Calculated properties

Ti6SiAs [Pm-3]; PET-MAD-S 1.6 (machine-learned potential); formation energy: -0.54 eV per atom